DFT results

Compound, Space group, Case, Theory, Remark, Result, measured
WMoSe3Te, "P3m1, no. 156", "iron dopant on a tungsten site (Fe_{W}), 1 of 4 replaced", PET-OMat-S (machine-learned potential), doubtful: it includes the strain energy of another functional's geometry, substitution energy 1.11 eV, -
SnGeSeTe, "R3m, no. 160", -, MACE-MPA-0 (machine-learned potential), -, bulk modulus 28 GPa, -
GeSiO4, "C222_1, no. 20", "neutral vacant silicon site (Va_{Si}), relative to the pure elements, supercell of 24 atoms", PBEsol+D3, doubtful: it includes the strain energy of another functional's geometry, formation energy 14.69 eV, -
(11-20)-oriented InGaNAs surface, "P3m1, no. 156", 3.7 Å slab, r²SCAN, -, ionization potential 5.54 eV, -
(110)-oriented chalcopyrite BeSnAs2 surface, "I-42d, no. 122", 4.0 Å slab, PBEsol+D3(BJ), -, ionization potential 5.18 eV, -
B2 RuTi, Pm-3m, "(110) surface, 10.8 Å film", PBEsol, -, surface energy 2.84 J/m², -
tetragonal zirconium oxysulfide, "P4/nmm, no. 129", -, r2SCAN+D3(BJ), -, calculated smallest direct gap 1.147 eV, -
NiRu3Al4, Im-3m, -, PBEsol, -, shear modulus (Hill average) 112.6 GPa; Young's modulus (Hill average) 286.3 GPa; highest zone-centre vibration of the computed cell 381.1 cm⁻¹; energy of mixing from RuAl and NiAl in the Pm-3m structure -40.23 meV/atom; Poisson's ratio (Hill average) 0.271; longitudinal speed of sound in a polycrystal 6.871 km/s, -
NaLiNb2O6, R3, -, PET-OMAD-S (machine-learned potential), -, highest zone-centre vibration of the computed cell 878.6 cm⁻¹; energy of mixing from LiNbO3 and NaNbO3 in the R3c structure 17.00 meV/atom, -
Li16Nb2N8O, "R-3, no. 148", "sulfur dopant on a nitrogen site (S_{N}) (site 1 of 2), 1 of 8 replaced", PBE, -, substitution energy 0.98 eV, -
intermetallic ZrVNi4, "C2/m, no. 12", -, PBEsol, -, formation energy -0.30 eV per atom, -
hafnium zirconium nitride (HfZrN2), "P4/mmm, no. 123", -, r²SCAN, -, density of states within about 0.4 eV of the Fermi level 0.313 states/eV per atom; shear modulus (Hill average) 162.9 GPa; Young's modulus (Hill average) 408.6 GPa; energy of mixing from ZrN and HfN in the Fm-3m structure 4.491 meV/atom; Poisson's ratio (Hill average) 0.254; longitudinal speed of sound in a polycrystal 6.860 km/s, -
bismuth indium selenide (BiInSe3), -, "neutral vacant indium site (Va_{In}) in a sheet, 20-atom simulation cell", PBE, -, height between the outermost atoms 6.910 Å; mean outward shift of the defect site's first shell of neighbours 0.082 Å; largest shift of a host atom 0.386 Å, -
nickel tin antimonide (Ni3Sn2Sb2), "C2/m, no. 12", "(001)-oriented surface, 10.2 Å slab", PW91, -, surface energy 0.79 J/m², -
intermetallic Ni2CuAu5, "P2/m, no. 10", -, EAM (force field), -, shear modulus (Hill average) 35.80 GPa; Young's modulus (Hill average) 99.60 GPa; highest zone-centre vibration of the computed cell 202.0 cm⁻¹; energy of mixing from NiCu3 and NiAu3 in the R-3m structure -43.89 meV/atom; Poisson's ratio (Hill average) 0.391; longitudinal speed of sound in a polycrystal 3.531 km/s, -
zinc telluride (ZnTe), "F-43m, no. 216", -, LDA, -, calculated band gap 1.29 eV, band gap 2.3 eV (zincblende)
Hf2S, P63/mmc, "(10-10) surface, 5.9 Å film", PBE, -, mean distance to the nearest neighbour 2.542 Å; distance between the film's outermost nuclei 4.479 Å; shortest distance between two atoms 2.510 Å, -
(11-20)-oriented MgZn3S3Se surface, "R3m, no. 160", 3.9 Å slab, LDA, -, ionization potential 6.34 eV, -
zirconium titanium carbide (Zr3Ti2C5), "C2/m, no. 12", "(010)-oriented surface, 6.9 Å slab", PET-OMAD-S (machine-learned potential), -, surface energy 1.80 J/m², -
(111)-oriented L12 trinickel aluminide surface, -, 8.1 Å slab, PBEsol, -, density of states within about 0.2 eV of the Fermi level 1.005 states/eV per atom; spin polarisation near the Fermi level -37.77 %; largest spin moment on one atom 0.290 μB, -
(10-11)-oriented intermetallic NaIn2 surface, "P6/mmm, no. 191", 13.8 Å slab, r²SCAN, -, density of states within about 0.2 eV of the Fermi level 0.415 states/eV per atom, -
B1 silver chloride, -, "zinc dopant on a silver site (Zn_{Ag}), 1 of 16 replaced", PBEsol, doubtful, substitution energy 0.02 eV, -
PbSi3C4, P3m1, "(11-20) surface, 4.8 Å film", PET-OMat-S (machine-learned potential), -, surface energy 1.61 J/m², -
Mo2S3Se, Pmn21, "neutral S vacancy (site 1 of 3), 24-atom cell", PBE+D3(BJ), -, calculated gap between filled and empty levels 0.120 eV, -